First-principles data

According to PBEsol, TaMnO2F4 (P4/mmm) (1 + 1 superlattice) has a volume of 14.7 Å³/atom. At the MS2 level, LiMgYAg (F-43m) (m/n superlattice, m = 1, n = 1) shows a volume of 21.7 Å³/atom. At the GFN1-xTB (tight binding) level, ordered In0.5Ga0.5P (P3m1) (m/n superlattice, m = 2, n = 2) shows a volume of 24.1 Å³/atom. At the PBEsol level, BaAu2Ga2 (P4/nmm) shows a volume of 22.1 Å³/atom. At the CHGNet 0.3.0 (machine-learned potential) level, Ti4CN (I-4m2) (m/n superlattice, m = 1, n = 1) shows a volume of 12.9 Å³/atom. According to r2SCAN+SOC, Nb3Te (Pm-3n) has a volume of 18.3 Å³/atom. According to PBEsol, La2C2N4BrCl (P-1) (m/n superlattice, m = 2, n = 2) has a volume of 16.0 Å³/atom. According to PET-OMat-S (machine-learned potential), CeGdNiZn3 (Pmm2) (1 + 1 superlattice) has a volume of 20.1 Å³/atom.